Simulation summary

At the r2SCAN+SOC level, a neutral In-on-Y antisite in CaYPt4In2 (P-6m2) (32-atom cell, from the pure elements) (remark: doubtful: it includes the strain energy of another functional's geometry) shows an energy of formation of 2.42 eV.